Formula & Symmetry & System & Functional & Result \\
\hline
CaBiVO5 & Pbca & - & r2SCAN+U & incompressibility 76 GPa \\
BiIn3Te3 & Cm & - & hybrid DFT (HSE06) & calculated minimum vertical gap between the valence and conduction bands 0.31 eV; calculated band gap with SOC 0.10 eV \\
BaAu2Zn3 & C2/m & - & DFT (r2SCAN) & enthalpy of formation -0.45 eV/atom \\
SrAuGa6 & P4/mmm & (100) surface & the study of adsorption in BEEF-vdW (on RPBE's structures) & Bayesian error estimate σ for the adsorption energy of hydrogen (BEEF-vdW) 0.05 eV; Bayesian error estimate σ for the adsorption energy of oxygen (BEEF-vdW) 0.36 eV; σ$_{BEEF}$-vdW(ΔE$_{ads}$(H) − ΔE$_{ads}$(O)) 0.36 eV \\
L21 Co$_{2}$NbGa & - & - & DFT (r2SCAN) & degree of current spin polarization (negative when minority-spin dominated) 100 %; lowest plasma frequency ω$_{p}$ along any direction 3.07 eV; free-carrier plasma frequency along the direction where it is highest 3.07 eV; product of bulk resistivity and electron mean free path 25.7 10⁻¹⁶ Ω m²; ρλ figure of merit along the optimum axis 25.7 10⁻¹⁶ Ω m²; worst-axis ρλ product 25.7 10⁻¹⁶ Ω m² \\
LaGeBO$_{5}$ & #144 & - & an optimally tuned hybrid with spin-orbit coupling & calculated energy band gap 7.21 eV \\
TaV2C2 & R-3m & (01-18) surface & DFT-LDA & surface energy γ 2.63 J/m2 \\
KTbS$_{2}$ & #166 & - & rev-vdW-DF2 & crystallographic density D$_{x}$ 4.25 g/cm^3; ΔE vs. competing phases -175 meV atom⁻¹ \\
Sn$_{4}$P$_{3}$ & #166 & - & r2SCAN+rVV10 & calculated energy band gap 0.00 eV \\
SnSi$_{2}$O$_{6}$ & #15 & aluminum in an interstitial position ($\mathrm{Al_{i}}$) & the study of a defect (r2SCAN, against HSE06's band edges) & defect formation energy E$_{f}$ (E$_{F}$ at midgap, most favorable chemical potentials) 2.08 eV; interstitial E$_{f}$ at E$_{F}$ = E$_{g}$/2 (elemental chemical potential) -2.01 eV \\
Ti$_{4}$SnO$_{10}$ & #2 & neutral oxygen vacancy ($\mathrm{V_{O}}$) & DFT (r2SCAN) & vacancy-induced Δμ$_{tot}$ 0.00 Bohr magnetons \\
chalcopyrite BeGeP$_{2}$ & - & (110) surface & band alignment in G0W0 (on r2SCAN's bands) & E$_{vac}$ − E$_{CBM}$ (G0W0, most stable face) 4.45 eV \\
Sc6Cu2O & P21/c & - & DFT (r2SCAN) & elongation of the equilibrium crystal habit 1.05; equilibrium morphology flatness 1.029; percentage of total facet area from the dominant form in the equilibrium morphology 20 %; mean specific surface energy of the Wulff polyhedron 1.56 J/m2; ΔE$_{f}$ (5 nm particle) -0.649 eV/atom; equilibrium morphology sphericity 0.97 \\
PuTe$_{3}$ & #63 & - & r2SCAN+rVV10 & sliding barrier ΔE$_{slide}$ 4.06 meV Å⁻²; interlayer slip barrier (harder-to-shear interface if there are two) 4.06 meV Å⁻² \\
LiBiSi$_{2}$O$_{6}$ & #15 & - & DD-r2SCANH with spin-orbit coupling & lowest direct band-to-band transition energy minus band gap in DD-r2SCANH 0.23 eV \\
Rh16Pt7Ge & Cm & - & DFT (r2SCAN) & enthalpy of formation -0.05 eV/atom \\